First-principles data

| formula | symmetry | case | method | computed bandgap energy [eV] |
|---|---|---|---|---|
| ordered Ga0.2Al0.8N | I4/m | under 8 GPa | DD-r²SCANH | 5.76 |
| WMoPtNi | Pmmm | - | TM | 0.00 |